Crystal; Symmetry; Case; Method; Remark; Isotropic ⁷⁵As hyperfine coupling a [MHz]; Axial ⁷⁵As hyperfine coupling b (A∥ = a + 2b) [MHz]
zinc-blende GaAs; F-43m; cobalt interstitial defect, charge +1, spin 1, about Td symmetry, nucleus: As with 4 Ga at 2.47 to 2.49 Å and 1 Co at 2.83 Å, 2.83 Å from the atom with the most spin, mean of 6 alike; r²SCAN on HSE06 geometries; "the isotropic part lacks core polarization; in a test radical the isotropic part was over 25% off the all-electron value"; 38.8; 2.85